## H-terminated GaN(0001), neutral Ca atom on Ga's site, H on three top atoms in four, 1.05 nm² cell
RPBE//r2SCAN+rVV10 results
remark: r2SCAN+rVV10 missed its lab check; includes a rearrangement of the surface; may include the trapping of the dopant's carrier; other bonds change too; the polar slab has an unscreened field
segregation energy to a covered site of the outermost atomic layer from the fifth (negative values favor segregation): -1.78 eV